Computed values

According to DFT-HSE06, an interstitial Mn atom (Mnᵢ) in c-Si (charge +1, spin 2, about C3v symmetry, nucleus: Si with 4 Si at 2.35 to 2.43 Å and 1 Mn at 2.40 Å, 2.4 Å from the atom with the most spin) (remark: the isotropic part lacks core polarization) has an isotropic ²⁹Si hyperfine parameter A_iso of 15.0 MHz and an axial spin-dipolar term b of the ²⁹Si A-tensor (A∥ = a_iso + 2b) of 1.38 MHz.